Q: What does optB88-vdW give for the (010) surface of TaO2 in P21/c (9.6 Å film)?
A: The ionisation energy is 4.8 eV.

Q: What does hybrid DFT (HSE06) give for the (010) surface plane of ordered Cs<sub>0.5</sub>Li<sub>0.5</sub>CuBr<sub>2</sub> in #23 (12.5 Å slab)?
A: The ionisation energy is 6.5 eV.